Formula & Case & Method & Remark & Result \\
\hline
pristine Ru(0001) & band of the bend of CH bonded to two C and Ru (mixed with the skeletal bend at CH bonded to two C and Ru; the 5th highest in wavenumber of 7 such; one mode per cell) at the reacting site after the step aniline → NHPh* + H* (aniline dissociates at a bond to H), 1.0 nm² cell & r²SCAN+rVV10 & such values missed their lab check in r2SCAN+rVV10; the product may have lower forms & harmonic wavenumber 992 cm-1; harmonic wavenumber with D in place of H 905 cm-1 \\
SiH3(NMe2)/Mo(110) adsorption system with no coadsorbates & coverage 0.89 per nm², intact & rev-vdW-DF2 & the same calculation in r2SCAN+rVV10 missed its lab check; at best metastable, as a reacted form is lower in r2SCAN+rVV10 & adsorption energy (negative if bound) -3.00 eV \\
amorphous InGaZnO$_{4}$ quenched at 270 K/ps & O atom (bonded to 1 Ga and 2 Zn; 2.92 Å from the defect) at interstitial H (charge -1; as H on metal; nearest metals Zn at 1.6 Å, In at 1.8 Å, Zn at 3.0 Å, Ga at 3.2 Å and In at 3.3 Å) & HSE06 on r²SCAN geometries & such values missed their lab check; a learned potential made the glass; usually not the lowest form at this charge; includes a lasting rearrangement of the glass & quadrupole coupling C_Q of ¹⁷O -4.75 MHz \\
HCOOH/monoclinic ZrO$_{2}$($\bar{1}$11) adsorption system, bare surface & coverage 0.75 per nm², intact & r²SCAN+rVV10 & at best metastable, as a reacted form is lower in r2SCAN+rVV10 & net Bader charge on the adsorbate -0.14 e; vacuum level shift on adsorption -0.11 eV \\
initially bare monoclinic HfO2(-111), after adsorbing 10.7 HCl per nm² & 1.31 nm² cell & r²SCAN+rVV10 & a rebuilt layer, which a real surface needn't reach & highest occupied level of the slab's upper half (relative to vacuum) -8.27 eV; lowest unoccupied level of the slab's upper half (relative to vacuum) -4.52 eV \\
amorphous Ga$_{2}$O$_{3}$ & Ga atom (bonded to 4 O; to 5 O without the defect; 3.80 Å from the defect) at interstitial H (charge -1; as H on metal; nearest metals Ga at 1.5 Å, Ga at 2.9 Å, Ga at 2.9 Å, Ga at 3.0 Å and Ga at 3.3 Å) & HSE06 on r²SCAN geometries & such values missed their lab check; a learned potential made the glass; usually not the lowest form at this charge & quadrupole coupling C_Q of ⁷¹Ga 10.6 MHz \\
gas-phase reaction BH2(CF3) → BH + CHF3 & - & PBE0-D3(BJ) & not checked against measurements & reaction enthalpy at 298 K 352.0 kJ/mol; reaction entropy at 298 K and 1 bar 126 J/(mol K) \\
third transition state in the aqueous cleavage of the Ga-O bond of Ga(OH)2(H2O)-OSi(OH)3 (a cluster model of a silicate of Ga) by F⁻ & 3 further explicit waters, etchant at 1 mol/L, a path on which the metal first binds the new group; at this point: Ga-O breaks & B3LYP-D4/C-PCM & - & Ga-O distance (bond to the leaving group) 2.635 Å; magnitude of the imaginary frequency 37 cm-1 \\